Calculated properties

CuAgZn [P4/nmm, no. 129] / r²SCAN / interband ε$_{2}$ at 0.5 eV 49 / interband ε$_{2}$ at 0.75 eV 25 / interband ε$_{2}$ at 1 eV 19 / interband ε$_{2}$ at 1.25 eV 11 / interband ε$_{2}$ at 1.5 eV 7.6 / interband ε$_{2}$ at 2 eV 1.9